DFT results

formula, symmetry, functional, colour CIELAB (L*), colour CIELAB (a*), colour CIELAB (b*), colour CIELAB (C*)
orthorhombic Nb5Ir, Cmmm, DFT (r2SCAN), 86, -1, 8, 8
orthorhombic Sc6Ga5Al, Immm, DFT (r2SCAN), 81, 1, 2, 2
Ag3Au5, Pmm2, DFT (r2SCAN), 91, 1, 36, 36
hexagonal LaMg3Ag2, P6/mmm, DFT (r2SCAN), 84, 4, 8, 9
YMgAu6, C2/m, DFT (r2SCAN), 85, 2, 11, 11
rhombohedral LiY4ZnAl2, R-3m, DFT (r2SCAN), 77, 2, 0.00, 2
LiNiGa, P63/mmc, DFT (r2SCAN), 80, 5, 11, 12
tetragonal Ti5Fe4Ni, P4/mmm, DFT (r2SCAN), 77, 2, 1, 2